First-principles data

## free-standing (010) slab of polar orthorhombic (Pca21) HfO2 with 6 cation layers, P ∥ c, 2 HCl(ads) per face, 26 Å² cell
r2SCAN+rVV10 results
remark: not checked against measurements
surface stress σ_s parallel to the 5.04 Å side of the cell (+ tensile, − compressive): -2.09 N/m
surface stress f_⊥ (perpendicular to the 5.04 Å cell edge, positive for tension): -2.37 N/m
unsigned shear surface stress along the cell's 5.04 Å side: 0.01 N/m